First-principles data

[PBEsol] alpha-cristobalite SiO2 (101) surface carrying 4.9 × 10¹⁴ single silanols/cm², band of the bend of OH bonded to Si (mixed with the Si-O stretch of OH bonded to Si; motion of the slab's own bonds; the higher in wavenumber of 2 such; 4 modes per cell) at the reacting site before the step O-SiMe3* + WF6 → O-WF5* + SiMe3F (earlier: SiMe3(NMe2) binds at O-H and loses NMe2 as HNMe2), 1.6 nm² cell (remark: such values missed their lab check in r2SCAN+rVV10): intensity-weighted harmonic frequency ΣI_iω_i/ΣI_i = 989 cm^-1